Q: What does ωB97X-D3(BJ) give for an intermediate of the gas-phase ligand exchange Ta(N(CH3)2)5 + AlH(CH3)2 → TaH(N(CH3)2)4 + Al(N(CH3)2)(CH3)2 (singlet, with both the old and the new bonds)?
A: The S − ΣS(free reactants) at 298 K, 1 bar is -211.2 J/(mol K) and the Σq_Hirshfeld (atoms of reactant 1) is 0.15 e.

Q: What does ωB97X-D3(BJ) give for an intermediate of the gas-phase ligand exchange Ir(EtCp)(CO)2 + AlH3 → IrH(CO)2 + AlH2(EtCp) (singlet, with both the old and the new bonds)?
A: The S − ΣS(free reactants) at 298 K, 1 bar is -145.6 J/(mol K), the length of the additional Ir-Al bond between the two reactants is 2.59 Å, the order of the additional iridium-aluminum bond between the two reacting species from Mayer analysis is 0.49 and the Σq_Hirshfeld (atoms of reactant 1) is 0.10 e.

Q: What does ωB97X-D3(BJ) give for the reactant complex (RC) for the ligand-exchange reaction MoH(O)₂Br + BH₃ → MoH₂(O)₂ + BH₂Br in the gas phase (singlet)?
A: The S − ΣS(free reactants) at 298 K, 1 bar is -151.5 J/(mol K), the length of the additional Mo-B bond between the two reactants is 2.40 Å, the order of the additional molybdenum-boron bond between the two reacting species from Mayer analysis is 0.25, the length of the additional O-B bond between the two reactants is 1.43 Å, the order of the additional oxygen-boron bond between the two reacting species from Mayer analysis is 0.96 and the Σq_Hirshfeld (atoms of reactant 1) is 0.06 e.

Q: What does ωB97X-D3(BJ) give for the reactant complex of the gas-phase ligand exchange Sn(N(CH3)2)4 + Zn(C2H5)2 → Sn(N(CH3)2)3(C2H5) + Zn(N(CH3)2)(C2H5) (singlet)?
A: The S − ΣS(free reactants) at 298 K, 1 bar is -189.7 J/(mol K), the length of the additional N-Zn bond between the two reactants is 2.39 Å, the order of the additional nitrogen-zinc bond between the two reacting species from Mayer analysis is 0.14 and the Σq_Hirshfeld (atoms of reactant 1) is 0.26 e.

Q: What does ωB97X-D3(BJ) give for an intermediate of the gas-phase ligand exchange Ni(CH2CHCH2)Cp + Al(N(CH3)2)3 → Ni(N(CH3)2)Cp + Al(CH2CHCH2)(N(CH3)2)2 (singlet, with both the old and the new bonds)?
A: The S − ΣS(free reactants) at 298 K, 1 bar is -205.4 J/(mol K), the Σq_Hirshfeld (atoms of reactant 1) is 0.11 e and the magnitude of the summed atomic spin populations of the first reactant is 0.00.

Task: estimate the ωB97X-D3(BJ) result for the reactant complex of the gas-phase protolysis WH2Cp2 + CH3C(O)OH → WH2(CH3C(O)O)Cp + CpH (singlet).
Answer: S − ΣS(free reactants) at 298 K, 1 bar -155.3 J/(mol K) and Σq_Hirshfeld (atoms of reactant 1) 0.06 e

Task: estimate the ωB97X-D3(BJ) result for the pre-reaction adduct of MoO₂I₂ and (CH₃)₃CNH₂ on the gas-phase protolysis path yielding MoO₂((CH₃)₃CNH)I + HI (singlet).
Answer: S − ΣS(free reactants) at 298 K, 1 bar -181.5 J/(mol K) and Σq_Hirshfeld (atoms of reactant 1) -0.27 e

Q: What does ωB97X-D3(BJ) give for the post-reaction complex of the ligand exchange NiCl₂ + AlH(CH₃)₂ → NiHCl + Al(CH₃)₂Cl in the gas phase (triplet)?
A: The S − ΣS(free reactants) at 298 K, 1 bar is -151.2 J/(mol K), the length of the additional Cl-Al bond between the two reactants is 2.30 Å, the order of the additional chlorine-aluminum bond between the two reacting species from Mayer analysis is 0.60, the Σq_Hirshfeld (atoms of reactant 1) is 0.06 e and the excess of spin-up over spin-down electrons on the first reactant's atoms is 1.85.

Task: estimate the ωB97X-D3(BJ) result for the reactant complex of the gas-phase oxygen transfer Ru(CH3)Cp(CO) + N2O → RuO(CH3)Cp(CO) + N2 (singlet).
Answer: S − ΣS(free reactants) at 298 K, 1 bar -146.4 J/(mol K) and Σq_Hirshfeld (atoms of reactant 1) -0.13 e

Task: estimate the ωB97X-D3(BJ) result for the product complex of the gas-phase ligand exchange Nb((CH3)3CN)(N(CH3)2)3 + SiH2I2 → Nb((CH3)3CN)(N(CH3)2)2I + SiH2IN(CH3)2 (singlet).
Answer: S − ΣS(free reactants) at 298 K, 1 bar -229.0 J/(mol K), length of the additional N-Si bond between the two reactants 1.96 Å, order of the additional nitrogen-silicon bond between the two reacting species from Mayer analysis 0.57 and Σq_Hirshfeld (atoms of reactant 1) 0.43 e

Task: estimate the ωB97X-D3(BJ) result for the reactant complex of the gas-phase ligand exchange Ta(CH3)3Cl2 + Zn(C2H5)2 → Ta(C2H5)(CH3)3Cl + Zn(C2H5)Cl (singlet).
Answer: S − ΣS(free reactants) at 298 K, 1 bar -177.3 J/(mol K) and Σq_Hirshfeld (atoms of reactant 1) 0.03 e

Task: estimate the ωB97X-D3(BJ) result for the reactant-side complex (gas-phase protolysis, Hf(NH₂)₃F + NH₃ → Hf(NH₂)₄ + HF) (singlet).
Answer: S − ΣS(free reactants) at 298 K, 1 bar -134.5 J/(mol K) and Σq_Hirshfeld (atoms of reactant 1) -0.25 e

Q: What does ωB97X-D3(BJ) give for an intermediate in the gas-phase exchange of ligands between Ta(CH₃)F₄ and Al(CH₃)₃ to give Ta(CH₃)₂F₃ and Al(CH₃)₂F (singlet, with both the old and the new bonds)?
A: The S − ΣS(free reactants) at 298 K, 1 bar is -181.2 J/(mol K) and the Σq_Hirshfeld (atoms of reactant 1) is -0.05 e.

Task: estimate the ωB97X-D3(BJ) result for an intermediate of the gas-phase abstraction NiCl2 + GeH3 → NiCl + GeH3Cl (doublet, with both the old and the new bonds).
Answer: S − ΣS(free reactants) at 298 K, 1 bar -132.8 J/(mol K), length of the additional Ni-Ge bond between the two reactants 2.80 Å, order of the additional nickel-germanium bond between the two reacting species from Mayer analysis 0.17, Σq_Hirshfeld (atoms of reactant 1) -0.29 e and excess of spin-up over spin-down electrons on the first reactant's atoms 1.01

Q: What does ωB97X-D3(BJ) give for the product complex of the gas-phase ligand exchange ReCl5 + SiH3N(CH3)2 → Re(N(CH3)2)Cl4 + SiH3Cl (triplet)?
A: The S − ΣS(free reactants) at 298 K, 1 bar is -148.5 J/(mol K), the Σq_Hirshfeld (atoms of reactant 1) is -0.29 e and the excess of spin-up over spin-down electrons on the first reactant's atoms is 2.02.

Q: What does ωB97X-D3(BJ) give for the reactant-side complex (gas-phase protolysis, NbH₃F₂ + H₂ → NbH₄F + HF) (singlet)?
A: The S − ΣS(free reactants) at 298 K, 1 bar is -95.9 J/(mol K) and the Σq_Hirshfeld (atoms of reactant 1) is -0.08 e.

Q: What does ωB97X-D3(BJ) give for the Al(C₂H₅)₃···Br pre-reaction complex for gas-phase abstraction leading to Al(C₂H₄)(C₂H₅)₂ + HBr (doublet)?
A: The S − ΣS(free reactants) at 298 K, 1 bar is -107.4 J/(mol K), the length of the additional Al-Br bond between the two reactants is 2.30 Å, the order of the additional aluminum-bromine bond between the two reacting species from Mayer analysis is 1.05, the Σq_Hirshfeld (atoms of reactant 1) is 0.25 e and the excess of spin-up over spin-down electrons on the first reactant's atoms is 0.97.

Q: What does ωB97X-D3(BJ) give for the precursor complex for gas-phase protolysis, NiCl2 + HN(CH3)2 → Ni(N(CH3)2)Cl + HCl (multiplicity = 3)?
A: The S − ΣS(free reactants) at 298 K, 1 bar is -138.9 J/(mol K), the Σq_Hirshfeld (atoms of reactant 1) is -0.30 e and the excess of spin-up over spin-down electrons on the first reactant's atoms is 1.90.

Q: What does ωB97X-D3(BJ) give for the product complex of the gas-phase protolysis ScCp2Cl + HBr → ScCp2Br + HCl (singlet)?
A: The S − ΣS(free reactants) at 298 K, 1 bar is -148.9 J/(mol K) and the Σq_Hirshfeld (atoms of reactant 1) is 0.17 e.

Task: estimate the ωB97X-D3(BJ) result for the reactant complex of the gas-phase abstraction Cu(P(CH3)3)(acac) + OH → Cu(P(CH2)(CH3)2)(acac) + H2O (doublet; acac: acetylacetonate).
Answer: S − ΣS(free reactants) at 298 K, 1 bar -155.1 J/(mol K), length of the additional Cu-O bond between the two reactants 1.87 Å, order of the additional copper-oxygen bond between the two reacting species from Mayer analysis 0.84, Σq_Hirshfeld (atoms of reactant 1) 0.40 e and excess of spin-up over spin-down electrons on the first reactant's atoms 0.86

Q: What does ωB97X-D3(BJ) give for the reactant complex of the gas-phase ligand exchange Mo(CH2CHCH2)Cp(CO)2 + Al(CH3)2Cl → MoCpCl(CO)2 + Al(CH2CHCH2)(CH3)2 (singlet)?
A: The S − ΣS(free reactants) at 298 K, 1 bar is -181.5 J/(mol K), the length of the additional O-Al bond between the two reactants is 2.00 Å, the order of the additional oxygen-aluminum bond between the two reacting species from Mayer analysis is 0.42 and the Σq_Hirshfeld (atoms of reactant 1) is 0.26 e.

Task: estimate the ωB97X-D3(BJ) result for an intermediate in the gas-phase exchange of ligands between Ti(CH₃)Cl₃ and AlI₃ to give Ti(CH₃)Cl₂I and AlClI₂ (singlet, with both the old and the new bonds).
Answer: S − ΣS(free reactants) at 298 K, 1 bar -171.3 J/(mol K) and Σq_Hirshfeld (atoms of reactant 1) 0.01 e

Q: What does ωB97X-D3(BJ) (ωB97X-V for some structures) give for an intermediate of the gas-phase ligand exchange WH(O)F3 + BH3 → WH2(O)F2 + BH2F (singlet, with both the old and the new bonds)?
A: The S − ΣS(free reactants) at 298 K, 1 bar is -147.6 J/(mol K).

Q: What does ωB97X-D3(BJ) give for the reactant-side complex (gas-phase protolysis, Ta(CH₃)₃Cl₂ + CH₃SH → Ta(CH₃S)(CH₃)₂Cl₂ + CH₄) (singlet)?
A: The S − ΣS(free reactants) at 298 K, 1 bar is -163.2 J/(mol K) and the Σq_Hirshfeld (atoms of reactant 1) is -0.22 e.